{"formula": "V_As with 2 F added near the interface of Al2O3 on Ga-terminated GaAs(001)", "case": "1.7 Å beneath interface 1 in GaAs, upper cation-terminated (001) GaAs–Al2O3 interface", "xc": "HISS", "remark": "one site in one model; shallow levels aren't counted", "stable charge with the Fermi level at the VBM of GaAs [e]": 1, "stable charge with the Fermi level at the CBM of GaAs [e]": -1}